According to HSE06@PBE, GeMg2O4Zn [P4mm] has a calculated lowest direct band-gap energy E_dir of 2.772 eV.

At the DFT-PBE level, Mn2CoNi [Pmmm] (+2.4% biaxial strain in the (010) plane) (remark: doubtful: the average over energy may be far from the value at the Fermi level itself, and can even change the other way) shows a DOS within ~0.4 eV of EF of 1.268 states/eV per atom and a DOS spin polarization near EF of -10.35 %.

According to GFN1-xTB (tight binding), GaP has a HV (empirical estimate) of 6.000 GPa, a longitudinal sound velocity vl (polycrystalline) of 5.719 km/s, an aggregate shear-wave velocity VS of 3.272 km/s and an elastic-constant Debye temperature TD of 383.2 K. When it is measured, the Knoop hardness is 964 kgf/mm² (zincblende), the longitudinal speed of sound is 6.32 km/s (298 K), the transverse speed of sound is 3.75 km/s and the Debye temperature is 446 K (sphalerite).

At the PW91 level, PdSn [Pnma] (under biaxial strain of +1% in the (010) plane) shows a DOS within ~0.2 eV of EF of 0.242 states/eV per atom.

At the PBE+D3(BJ) level, CdO2Sn [P2_1/m] shows an enthalpy of formation of -1.1 eV atom⁻¹.

According to DFT-r2SCAN, AsGaIn3N3 [P3m1] has a calculated bandgap energy of 0.0 eV.

According to PBE+D3(BJ), TiSnS3Se [P3m1] (+0.8% biaxial strain in the (0001) plane) has a mean atomic volume of 21 Å^3/atom.

According to DFT-PBEsol, Cl6Cs2CuLa [Fm-3m] (pressurized to 2 GPa) has a calculated bandgap energy of 2.5 eV.

At the MACE-MPA-0 (machine-learned potential) level, LuO8ScTa2 [P2] shows a mean atomic volume of 12 Å^3/atom.

According to DFT (LDA), Ga3InP3Sb [Pmm2] has a mean atomic volume of 23 Å^3/atom.

At the SevenNet-0 (machine-learned potential) level, a 2D form of ordered MnSe0.75Te0.25 (uniaxial strain of +1.5% parallel to the shortest primitive vector, no Poisson relaxation) shows a strain-induced change in total energy of 0.880 meV per atom and an in-plane uniaxial stress (+ tensile, − compressive) of 0.568 N/m.

According to DFT-PBEsol, Al2GaInS6 [P-6m2] (remark: doubtful: the gap is so narrow that the bands may be inverted) has a directionally averaged hole effective mass (harmonic mean) of 0.109 mₑ.